Simulation summary

compound; space group; method; Griffith toughness by the RPA [MPa √m]
rock-salt MgSe; No. 225; derived from r2SCAN, and from the RPA on the lowest face (on RPBE's orbitals, with r2SCAN's relaxation); 0.328
Li2O; Fm-3m; derived from r2SCAN, and from the RPA on the lowest face (on RPBE's orbitals, with r2SCAN's relaxation); 0.477
B1 CdS; -; derived from r2SCAN, and from the RPA on the lowest face (on RPBE's orbitals, with r2SCAN's relaxation); 0.317
AlSiCN; P3m1; derived from r2SCAN, and from the RPA on the lowest face (on RPBE's orbitals, with r2SCAN's relaxation); 1.438